DFT results

r2SCAN+rVV10 predicts that the reaction Si-H + CH3OH → Si-OCH3 + H2 of one molecule with one Si-H bond in a-Si:H with C_H = 10 at.% (simulation cell: H12Si108) (at one 1.5 Å bond picked for a low transition state, with the attacked Si bonded to H at 1.50, Si at 2.35, Si at 2.45 and Si at 2.49 Å, and the leaving H to 1 Si) (remark: not checked against measurements; a learned potential made the glass; some cells of the glass have a lower form; counted from a lower form of the glass) has an energy of the molecule beside the bond before it reacts (relative to the free gas and the empty glass) of -0.48 eV.
rev-vdW-DF2 on r2SCAN+rVV10 geometries gives the reaction Si-O + H2S → Si-SH + H-O of one molecule with one Si-O bond in non-crystalline HfSiO4 (at one 1.62 Å bond picked as typical, with the attacked Si bonded to 4 O, and the leaving O to 2 Si at an angle of 138° to the bond) (remark: not checked against measurements; a learned potential made the glass; the search is unsure in glasses with a metal) an energy of the molecule beside the bond before it reacts (relative to the free gas and the empty glass) of 0.12 eV.
r2SCAN+rVV10 predicts that the reaction Te-O + H2O → Te-OH + H-O of one molecule with one Te-O bond in amorphous TeO2 (at one 2.13 Å bond picked as typical, with the attacked Te bonded to 4 O, and the leaving O to 2 Te at an angle of 132° to the bond) (remark: not checked against measurements; a learned potential made the glass; other bonds change too) has an energy of the molecule beside the bond before it reacts (relative to the free gas and the empty glass) of -0.23 eV.
r2SCAN+rVV10 predicts that the reaction Zr-O + NH3 → Zr-NH2 + H-O of one molecule with one Zr-O bond in non-crystalline ZrSiO4 (at one 2.24 Å bond picked as typical, with the attacked Zr bonded to 6 O, and the leaving O to 1 Si and 2 Zr at angles of 106° and 129° to the bond) (remark: not checked against measurements; a learned potential made the glass; other bonds change too; the search is unsure in glasses with a metal) has an energy of the molecule beside the bond before it reacts (relative to the free gas and the empty glass) of -1.16 eV.
PBE0-D3(BJ) on r2SCAN+rVV10 geometries predicts that the reaction Si-C + HBr → Si-Br + H-C of one molecule with one Si-C bond in a-SiOCN (11 at.% H, Si40O40N18C10H14 supercell) (at one 1.84 Å bond picked as typical, with the attacked Si bonded to 1 O and 3 C, and the leaving C to 2 H and 2 Si at angles of 105°, 109° and 114° to the bond) (remark: not checked against measurements; the glass is a bond-switching model) has an energy of the molecule beside the bond before it reacts (relative to the free gas and the empty glass) of -0.65 eV.
r2SCAN on r2SCAN+rVV10 geometries predicts that the reaction Ge-Ge + H2O → Ge-OH + H-Ge of one molecule with one Ge-Ge bond in non-crystalline GeSe (at one 2.5 Å bond picked as typical, with the attacked Ge bonded to 2 Se and 2 Ge, and the leaving Ge to 2 Se and 2 Ge at angles of 92°, 99° and 144° to the bond) (remark: not checked against measurements; a learned potential made the glass) has an energy of the molecule beside the bond before it reacts (relative to the free gas and the empty glass) of -0.33 eV.
r2SCAN on r2SCAN+rVV10 geometries predicts that the reaction La-O + NH3 → La-NH2 + H-O of one molecule with one La-O bond in non-crystalline La2Si2O7 (at one 2.64 Å bond picked as typical, with the attacked La bonded to 8 O, and the leaving O to 1 Si and 3 La at angles of 94°, 98° and 113° to the bond) (remark: not checked against measurements; a learned potential made the glass; the search is unsure in glasses with a metal) has an energy of the molecule beside the bond before it reacts (relative to the free gas and the empty glass) of 0.42 eV.
r2SCAN on r2SCAN+rVV10 geometries gives the reaction Zn-O + H2O → Zn-OH + H-O of one molecule with one Zn-O bond in non-crystalline ZnSnO3 (at one 1.99 Å bond picked as typical, with the attacked Zn bonded to 4 O, and the leaving O to 4 Zn at angles of 90°, 109° and 113° to the bond) (remark: not checked against measurements; a learned potential made the glass; other bonds change too; the search is unsure in glasses with a metal; the energy may include a settling of the glass) an energy of the molecule beside the bond before it reacts (relative to the free gas and the empty glass) of -0.09 eV.
r2SCAN on r2SCAN+rVV10 geometries gives the reaction Zr-O + H2 → Zr-H + H-O of one molecule with one Zr-O bond in non-crystalline Zr2Al2O7 (at one 2.16 Å bond picked as typical, with the attacked Zr bonded to 6 O, and the leaving O to 1 Al and 2 Zr at angles of 117° and 125° to the bond) (remark: not checked against measurements; a learned potential made the glass; the search is unsure in glasses with a metal) an energy of the molecule beside the bond before it reacts (relative to the free gas and the empty glass) of 0.96 eV.
PBE0-D3(BJ) on r2SCAN+rVV10 geometries gives the reaction P=O + HCl → P(Cl)-OH of one molecule with one P=O bond in phosphosilicate glass (P/Si molar ratio 0.125, simulated as Si32P4O74) (at one 1.45 Å bond picked for a low transition state, with the attacked P bonded to 4 O, and the double bond's O to 1 P) (remark: not checked against measurements; the glass is a bond-switching model) an energy of the molecule beside the bond before it reacts (relative to the free gas and the empty glass) of -0.33 eV.
rev-vdW-DF2 on r2SCAN+rVV10 geometries predicts that the reaction Mg-O + NH3 → Mg-NH2 + H-O of one molecule with one Mg-O bond in amorphous MgSiO3 (at one 2.19 Å bond picked as typical, with the attacked Mg bonded to 6 O, and the leaving O to 1 Si and 3 Mg at angles of 90°, 90° and 99° to the bond) (remark: not checked against measurements; a learned potential made the glass; other bonds change too; the search is unsure in glasses with a metal) has an energy of the molecule beside the bond before it reacts (relative to the free gas and the empty glass) of -0.73 eV.
r2SCAN+rVV10 gives the reaction Si-O + H2S → Si-SH + H-O of one molecule with one Si-O bond in organosilicate glass (SiCOH) with CH3/Si = 1/3 (Si30C10O55H30 model) (at one 1.62 Å bond picked as typical, with the attacked Si bonded to 4 O, and the leaving O to 2 Si at an angle of 137° to the bond) (remark: not checked against measurements; the glass is a bond-switching model) an energy of the molecule beside the bond before it reacts (relative to the free gas and the empty glass) of -0.09 eV.